Compound & Symmetry & Case & Method & Remark & Result \\
\hline
BiCa2F & P2_1/c, #14 & Sm_Ca defect, site 4e at 0.36 0.51 0.22, in the growth that favours it most & r2SCAN+rVV10 with HSE06 band edges & - & defect formation energy ΔH_D,q (q = +1, E_F = E_V) -0.43 eV; defect formation energy ΔH_D,q (q = 0, E_F = E_V) 1.01 eV; defect formation energy ΔH_D,q (q = -1, E_F = E_V) 2.59 eV; defect formation energy ΔH_D,q (q = -2, E_F = E_V) 4.53 eV \\
Rh2O3(II)-type Ga2O3 & - & Mg_Ga defect & r2SCAN with HSE06 band edges & further charges may be stable & zero-phonon transition energy for electron capture by the q = 0 defect 3.12 eV; E_rel (e⁻ capture at q = 0) 1.37 eV; mean energy of the phonons coupled to electron capture by a center of charge 0 54 meV; Huang–Rhys factor (lower bound) for electron capture in the 0 charge state 25.3; classical energy barrier to non-radiative electron capture by the defect in charge state 0 0.56 eV; peak emission energy E_em for electron capture at charge 0 (if radiative) 1.76 eV \\
Ru2LaSi2 & I4/mmm, #139 & V_Ru^{0} defect, Ru-rich & r²SCAN & - & formation energy of the unrelaxed defect 2.84 eV; ΔM_tot 0.0 Bohr magnetons \\
CdSr2As2 & Cmc2_1, #36 & (130)-oriented surface, top layer Sr, then Cd & r2SCAN+rVV10 & - & perpendicular relaxation of the outermost strontium atoms away from the slab's central plane -0.08 Å \\